Computed values

r2SCAN meta-GGA predicts that BaHgF4 (P4/mmm) has a strong-absorption onset (α = 10 μm⁻¹) of 4.318 eV, a reflectance at 589 nm of 6.709 %, a real refractive index (589 nm) of 1.699, a k (589 nm) of 0.000 and a real refractive index (193 nm) of 1.739.
DD-r²SCANH predicts that LaSeCl (F-43m) (remark: doubtful: the result may have an error that comes from the set-up or the analysis) has a strong-absorption onset (α = 10 μm⁻¹) of 5.181 eV, a reflectance at 589 nm of 14.16 %, a real refractive index (589 nm) of 2.207, a real refractive index (193 nm) of 2.450 and a k (193 nm) of 1.177.
r2SCAN meta-GGA gives K2OsZnC6N6 (Fm-3m) a strong-absorption onset (α = 10 μm⁻¹) of 4.786 eV, a reflectance at 589 nm of 8.976 %, a real refractive index (589 nm) of 1.855, a k (589 nm) of 0.000, a real refractive index (193 nm) of 1.125 and a k (193 nm) of 0.610.
HSE06 hybrid DFT gives Li2SrPbSb2 (P-3m1) a strong-absorption onset (α = 10 μm⁻¹) of 1.387 eV, a reflectance at 589 nm of 55.28 %, a real refractive index (589 nm) of 5.065, a k (589 nm) of 2.920, a real refractive index (193 nm) of 1.174 and a k (193 nm) of 2.045.
r2SCAN meta-GGA predicts that GaBiTe2 (R-3m) has a strong-absorption onset (α = 10 μm⁻¹) of 0.718 eV, a reflectance at 589 nm of 66.34 %, a real refractive index (589 nm) of 3.997, a k (589 nm) of 4.747, a real refractive index (193 nm) of 1.487 and a k (193 nm) of 1.279.
r2SCAN meta-GGA predicts that PbAg2Se2 (I4/mmm) has a strong-absorption onset (α = 10 μm⁻¹) of 1.191 eV, a reflectance at 589 nm of 42.57 %, a real refractive index (589 nm) of 3.769, a k (589 nm) of 1.873, a real refractive index (193 nm) of 1.726 and a k (193 nm) of 1.572.
r2SCAN meta-GGA gives CaMg2NAs (P4/mmm) a strong-absorption onset (α = 10 μm⁻¹) of 1.804 eV, a reflectance at 589 nm of 29.85 %, a real refractive index (589 nm) of 3.289, a k (589 nm) of 0.599, a real refractive index (193 nm) of 1.302 and a k (193 nm) of 2.021.
HSEsol gives Li2HgTe2 (I4/mmm) a strong-absorption onset (α = 10 μm⁻¹) of 2.909 eV, a reflectance at 589 nm of 22.46 %, a real refractive index (589 nm) of 2.790, a k (589 nm) of 0.170, a real refractive index (193 nm) of 1.743 and a k (193 nm) of 2.048.
HSE06 hybrid DFT gives K2HgTe2 (I4/mmm) a strong-absorption onset (α = 10 μm⁻¹) of 3.647 eV, a reflectance at 589 nm of 13.13 %, a real refractive index (589 nm) of 2.137, a k (589 nm) of 0.000, a real refractive index (193 nm) of 1.681 and a k (193 nm) of 0.908.
HSE06 hybrid DFT gives ordered K0.5Na0.5RbSe (P4mm) a strong-absorption onset (α = 10 μm⁻¹) of 3.464 eV, a reflectance at 589 nm of 11.71 %, a real refractive index (589 nm) of 2.040, a k (589 nm) of 0.000, a real refractive index (193 nm) of 1.459 and a k (193 nm) of 0.961.
r2SCAN meta-GGA predicts that NaInF2Cl2 (P4/mmm) has a strong-absorption onset (α = 10 μm⁻¹) of 5.229 eV, a reflectance at 589 nm of 5.350 %, a real refractive index (589 nm) of 1.602, a k (589 nm) of 0.000, a real refractive index (193 nm) of 1.886 and a k (193 nm) of 0.351.
HSE06 hybrid DFT predicts that SrMg2Sb2 (I4/mmm) (on the lattice of SrMg2Bi2) has a strong-absorption onset (α = 10 μm⁻¹) of 2.138 eV, a reflectance at 589 nm of 38.82 %, a real refractive index (589 nm) of 4.264, a k (589 nm) of 0.409, a real refractive index (193 nm) of 0.968 and a k (193 nm) of 2.135.
r2SCAN meta-GGA predicts that BeTe (P42/mnm) has a strong-absorption onset (α = 10 μm⁻¹) of 4.009 eV, a reflectance at 589 nm of 22.03 %, a real refractive index (589 nm) of 2.769, a k (589 nm) of 0.000, a real refractive index (193 nm) of 1.813 and a k (193 nm) of 2.920. Measurements on BeTe (F-43m) find a refractive index of 2.65 (at 589 nm).
r²SCAN+rVV10 predicts that CsNaMgSe2 (I-4m2) has a strong-absorption onset (α = 10 μm⁻¹) of 3.987 eV, a reflectance at 589 nm of 13.78 %, a real refractive index (589 nm) of 2.180, a k (589 nm) of 0.000, a real refractive index (193 nm) of 1.843 and a k (193 nm) of 1.422.
r2SCAN meta-GGA gives Cs2TiF6 (Fm-3m) a strong-absorption onset (α = 10 μm⁻¹) of 5.809 eV, a reflectance at 589 nm of 4.922 %, a real refractive index (589 nm) of 1.570, a k (589 nm) of 0.000, a real refractive index (193 nm) of 0.764 and a k (193 nm) of 1.227.
DD-r²SCANH gives Li2TiTeO6 (Fm-3m) a strong-absorption onset (α = 10 μm⁻¹) of 5.216 eV, a reflectance at 589 nm of 10.70 %, a real refractive index (589 nm) of 1.972, a k (589 nm) of 0.000, a real refractive index (193 nm) of 2.229 and a k (193 nm) of 1.919.
r2SCAN meta-GGA predicts that Na2TiTeO6 (Fm-3m) has a strong-absorption onset (α = 10 μm⁻¹) of 3.544 eV, a reflectance at 589 nm of 14.39 %, a real refractive index (589 nm) of 2.222, a k (589 nm) of 0.000, a real refractive index (193 nm) of 1.637 and a k (193 nm) of 0.746.
WC predicts that KSrSb (P4/nmm) has a strong-absorption onset (α = 10 μm⁻¹) of 1.821 eV, a reflectance at 589 nm of 32.58 %, a real refractive index (589 nm) of 3.486, a k (589 nm) of 0.747, a real refractive index (193 nm) of 0.905 and a k (193 nm) of 1.121.
HSE06 hybrid DFT gives RbLi2CuSe2 (I4mm) a strong-absorption onset (α = 10 μm⁻¹) of 4.173 eV, a reflectance at 589 nm of 12.54 %, a real refractive index (589 nm) of 2.096, a k (589 nm) of 0.000, a real refractive index (193 nm) of 1.915 and a k (193 nm) of 1.987.
r²SCANh gives Ba2HfS4 (I4/mmm) a strong-absorption onset (α = 10 μm⁻¹) of 2.938 eV, a reflectance at 589 nm of 21.21 %, a real refractive index (589 nm) of 2.706, a k (589 nm) of 0.054, a real refractive index (193 nm) of 2.384 and a k (193 nm) of 1.303.
mBJ gives YAuO2 (R-3m) a strong-absorption onset (α = 10 μm⁻¹) of 3.378 eV, a reflectance at 589 nm of 15.50 %, a real refractive index (589 nm) of 2.299, a k (589 nm) of 0.000, a real refractive index (193 nm) of 2.086 and a k (193 nm) of 0.657.
r2SCAN meta-GGA gives SrMg2As2 (I4/mmm) a strong-absorption onset (α = 10 μm⁻¹) of 2.363 eV, a reflectance at 589 nm of 34.16 %, a real refractive index (589 nm) of 3.808, a k (589 nm) of 0.138, a real refractive index (193 nm) of 1.105 and a k (193 nm) of 2.156.
r²SCAN0 predicts that KCaSb (P4/nmm) has a strong-absorption onset (α = 10 μm⁻¹) of 3.508 eV, a reflectance at 589 nm of 17.21 %, a real refractive index (589 nm) of 2.418, a k (589 nm) of 0.000, a real refractive index (193 nm) of 1.252 and a k (193 nm) of 1.564.
PBEsol+D3(BJ) gives RbInF2Cl2 (P4/mmm) a strong-absorption onset (α = 10 μm⁻¹) of 4.818 eV, a reflectance at 589 nm of 7.128 %, a real refractive index (589 nm) of 1.728, a k (589 nm) of 0.000, a real refractive index (193 nm) of 1.725 and a k (193 nm) of 0.358.
DSH gives RbIO3 (Pmn21) (on the lattice of CsIO3) a strong-absorption onset (α = 10 μm⁻¹) of 5.686 eV, a reflectance at 589 nm of 8.566 %, a real refractive index (589 nm) of 1.828, a k (589 nm) of 0.000, a real refractive index (193 nm) of 2.515 and a k (193 nm) of 0.735.
HSEsol gives Na2HgTe2 (I4/mmm) a strong-absorption onset (α = 10 μm⁻¹) of 3.296 eV, a reflectance at 589 nm of 18.99 %, a real refractive index (589 nm) of 2.542, a k (589 nm) of 0.070, a real refractive index (193 nm) of 1.724 and a k (193 nm) of 1.607.
r2SCAN meta-GGA predicts that NaIO3 (Pmn21) has a strong-absorption onset (α = 10 μm⁻¹) of 3.695 eV, a reflectance at 589 nm of 10.86 %, a real refractive index (589 nm) of 1.983, a k (589 nm) of 0.000, a real refractive index (193 nm) of 1.817 and a k (193 nm) of 0.940. In experiments on NaIO3 (orthorhombic, Pnma), the refractive index is 1.74 (at 589 nm, greatest principal value).
HSE06 hybrid DFT gives Mg4SnZnO6 (P-3m1) a strong-absorption onset (α = 10 μm⁻¹) of 1.442 eV, a reflectance at 589 nm of 19.64 %, a real refractive index (589 nm) of 1.458, a k (589 nm) of 1.102, a real refractive index (193 nm) of 1.994 and a k (193 nm) of 0.574.
B3LYP predicts that KRbHgTe (F-43m) has a strong-absorption onset (α = 10 μm⁻¹) of 3.006 eV, a reflectance at 589 nm of 20.35 %, a real refractive index (589 nm) of 2.644, a k (589 nm) of 0.000, a real refractive index (193 nm) of 2.226 and a k (193 nm) of 0.846.
r2SCAN meta-GGA predicts that Cs2OsZnC6N6 (Fm-3m) has a strong-absorption onset (α = 10 μm⁻¹) of 4.791 eV, a reflectance at 589 nm of 9.871 %, a real refractive index (589 nm) of 1.916, a k (589 nm) of 0.000, a real refractive index (193 nm) of 1.544 and a k (193 nm) of 0.741.
r²SCAN+D4 predicts that InSb2O4Br (P4/mmm) has a strong-absorption onset (α = 10 μm⁻¹) of 3.178 eV, a reflectance at 589 nm of 20.70 %, a real refractive index (589 nm) of 2.669, a k (589 nm) of 0.037, a real refractive index (193 nm) of 1.916 and a k (193 nm) of 2.055.
DFT (PBEsol) predicts that SrHgF4 (P4/mmm) (on the lattice of CaHgF4) has a strong-absorption onset (α = 10 μm⁻¹) of 4.325 eV, a reflectance at 589 nm of 7.477 %, a real refractive index (589 nm) of 1.753, a k (589 nm) of 0.000, a real refractive index (193 nm) of 1.748 and a k (193 nm) of 0.362.